rev-vdW-DF2 predicts that Mo(CO)₅ adsorbed on (112)-oriented, Si-terminated tetragonal MoSi₂ after prior adsorption of 2.4 Cl atoms/nm² (1.65 nm² of surface per periodic cell) has a shortest bond from adsorbate Mo to surface Si of 2.64 Å, a longest Mo-C bond length within the adsorbate of 2.08 Å and a C-O bond length within the adsorbate of 1.15 Å.